Simulation summary

Task: estimate the PBEsol result for Si₃TiW₂ in #8.
Answer: enthalpy of formation -0.39 eV per atom

Task: estimate the PET-OMat-S (machine-learned potential) result for Mn₂Ni₅Pd in #47.
Answer: enthalpy of formation -0.12 eV per atom